Simulation summary

1. α-cristobalite SiO2(101) with 4.9 single silanols per nm², band of the Mo-C stretch of C bonded to Mo and O (one mode per cell) at the reacting site after the step Mo(CO)6 → Mo(CO)5* + CO, 1.6 nm² cell: GGA-PBEsol (remark: not checked against measurements; the product may have lower forms) infrared intensity (per cell, field normal to the surface) 0.1 km/mol